Cr2MnAl3O9 [P21, no. 4] by PBE+U -> largest spin moment on one atom 3.820 μB
Pb2HfNbO6 [P4/mmm, no. 123] by LAK -> density of states within about 0.2 eV of the Fermi level 0.349 states/eV per atom